First-principles data

Q: What does LDA give for PbTi₁₀Si (C2/m, monoclinic) (remark: doubtful: it includes the strain energy of another functional's geometry)?
A: The enthalpy of mixing ΔH_mix from the Cmmm end members Ti₅Si and Ti₅Pb is 24.39 meV atom⁻¹.